DFT results

Task: estimate the HISS result for Ta2Si (I4/mcm).
Answer: density of states within about 0.4 eV of the Fermi energy 0.389 states/eV per atom

Task: estimate the GGA-PBEsol result for a Bi dopant on a Nb site (site 1 of 2) in orthorhombic Nb3TaN4 (Imm2) (16.7% Bi-doped).
Answer: density of states within about 0.4 eV of the Fermi energy 0.189 states/eV per atom

Q: What does HISS give for a Pb dopant on an In site in hexagonal In3Pd2Sc3 (P-62m) (1 of 9 replaced)?
A: The density of states within about 0.4 eV of the Fermi energy is 0.434 states/eV per atom.

Q: What does HISS give for tetragonal CuBaGe3 (I4mm)?
A: The density of states within about 0.4 eV of the Fermi energy is 0.199 states/eV per atom.

Q: What does SOGGA give for an Au dopant on a Cu site (site 2 of 2) in tetragonal InCu3 (I4/mmm) (1 of 24 replaced)?
A: The density of states within about 0.4 eV of the Fermi energy is 0.281 states/eV per atom.

Task: estimate the r2SCAN+rVV10 result for an In dopant on a Sn site in monoclinic Sn2Ag5Au5 (C2/m) (1 of 6 replaced).
Answer: density of states within about 0.4 eV of the Fermi energy 0.274 states/eV per atom

Task: estimate the r2SCAN+SOC result for a neutral Pt vacancy (site 1 of 3) in Ca2Pt4AgGa3 (P-4m2) (30-atom cell).
Answer: density of states within about 0.4 eV of the Fermi energy 0.379 states/eV per atom

Task: estimate the MS1 result for a N dopant on an O site in rhombohedral TiLaO3 (R-3c) (1 of 18 replaced).
Answer: density of states within about 0.4 eV of the Fermi energy 0.428 states/eV per atom

Q: What does HSE give for a Mn dopant on a Ru site (next to 4 Al, 1 Pt, 5 Ru and 4 Ti) in tetragonal Al3Pt2Ru2Ti (P4mm) (1 of 8 replaced)?
A: The density of states within about 0.4 eV of the Fermi energy is 0.205 states/eV per atom.

Q: What does TM give for Pb substituting for Si (site 1 of 8) in GeSi8C (R3m) (1 in 32)?
A: The density of states within about 0.4 eV of the Fermi energy is 0.103 states/eV per atom.

Q: What does r2SCAN+rVV10 give for Nb4AlC3 (P63/mmc)?
A: The density of states within about 0.4 eV of the Fermi energy is 0.312 states/eV per atom.

Q: What does r²SCAN give for a Ge dopant on a Ti site in tetragonal Ti2ZrHfN4 (P4/mmm) (1 of 8 replaced)?
A: The density of states within about 0.4 eV of the Fermi energy is 0.396 states/eV per atom.

Task: estimate the HSE result for a neutral Zn-on-Au antisite (8-fold site) in SrAu4Zn6 (P-6m2) (33-atom cell).
Answer: density of states within about 0.4 eV of the Fermi energy 0.326 states/eV per atom

Task: estimate the HISS result for tetragonal Co2HfB2 (I4/mmm).
Answer: density of states within about 0.4 eV of the Fermi energy 0.216 states/eV per atom

Q: What does HSE give for monoclinic Pd7NiPtFeMn2 (Cm)?
A: The density of states within about 0.4 eV of the Fermi energy is 0.353 states/eV per atom, the DOS spin polarization near EF is -34.33 % and the largest on-site spin moment is 4.372 μB.

Q: What does GGA-PBEsol give for an Ag dopant on a Rh site in cubic InRh2Fe (Fm-3m) (1 of 16 replaced)?
A: The density of states within about 0.4 eV of the Fermi energy is 0.963 states/eV per atom, the DOS spin polarization near EF is -69.50 %, the net spin magnetization integrated over the cell is 32.42 μB and the largest on-site spin moment is 3.253 μB.

Q: What does r2SCAN+D3(BJ)-ATM give for a neutral As vacancy in tetragonal In4NPAs2 (P-42m) (32 atoms/cell)?
A: The density of states within about 0.4 eV of the Fermi energy is 0.201 states/eV per atom.

Task: estimate the r²SCAN result for tetragonal Pd14CrTe (P4/mmm).
Answer: density of states within about 0.4 eV of the Fermi energy 1.140 states/eV per atom, DOS spin polarization near EF 21.13 % and largest on-site spin moment 3.456 μB

Q: What does GGA-PBEsol give for a neutral Ni vacancy (site 2 of 4) in tetragonal Al6CuNi4Pt (P4mm) (24 atoms/cell)?
A: The density of states within about 0.4 eV of the Fermi energy is 0.357 states/eV per atom.

Q: What does r²SCAN give for a neutral Y interstitial in YCoBN (P4/nmm) (32-atom cell)?
A: The density of states within about 0.4 eV of the Fermi energy is 0.308 states/eV per atom.

Task: estimate the HSE03 result for a Ga dopant on an Al site in orthorhombic AlY4S3 (Cmmm) (1 of 4 replaced).
Answer: density of states within about 0.4 eV of the Fermi energy 0.312 states/eV per atom

Task: estimate the HSE result for monoclinic Ni4PdCoB2 (Pm).
Answer: density of states within about 0.4 eV of the Fermi energy 0.385 states/eV per atom, DOS spin polarization near EF -20.90 % and largest on-site spin moment 2.225 μB

Task: estimate the WC result for D0c AlPt3.
Answer: density of states within about 0.4 eV of the Fermi energy 0.506 states/eV per atom

Task: estimate the LDA result for a neutral Ni vacancy (next to 6 Ga and 4 Ni) in ScNi5Ga7 (C2) (26-atom cell) (remark: doubtful: the average over energy may be far from the value at the Fermi level itself, and can even change the other way).
Answer: density of states within about 0.4 eV of the Fermi energy 0.525 states/eV per atom